Computed values

Compound & Space group & Case & Theory & Magnetic moment [μ_B/atom] \\
\hline
RaMoF$_{6}$ & R-3m, No. 166 & +2% equibiaxial strain in (11-20) & mBEEF & 0.3 \\